Simulation summary

formula	case	functional	lowest Pt–Cl Wiberg bond index	greatest Wiberg index W(Pt–Cl)	WBI_min(Pt–OH)	WBI_max(Pt–OH)
[PtCl3(OH)3]2- (solvent: water)	octahedral, S = 0	ωB97M-V/SMD//B3LYP-D4 with no outer waters	0.44	0.45	0.48	0.49